* hexagonal Mo1 Nb1 S2 Se2 (P-6m2), In substitutional on Nb, 1 out of 4: PBE+D3(BJ) ΔE_sub 4.06 eV
* In2GaAlO6 (P-6m2), Cd substituting for In, 1 in 6: PBE (remark: doubtful: it includes the strain energy of another functional's geometry) ΔE_sub 2.70 eV